Computed values

Formula & Space group & Method & Electron band mass [m_e] \\
\hline
orthorhombic ZrS3 & Cmcm & r2SCAN+rVV10 & 0.80 \\
monoclinic Y5Tc2O12 & C2/m & r²SCAN & 21.00 \\
trigonal RbTlSnF6 & P-31c & r²SCAN & 0.77 \\
C7H6ClNO4S & P-1 & r2SCAN+rVV10 & 8.80 \\
rhombohedral K2CaMnBr6 & R-3 & r2SCAN+U+rVV10 & 8.10 \\
Ge3Si & P-4m2 & r²SCAN & 0.13 \\
CsHgBr & Fmmm & r2SCAN+rVV10 & 0.45 \\
pyrophanite (MnTiO3) & R-3 & r2SCAN+U & 4.50 \\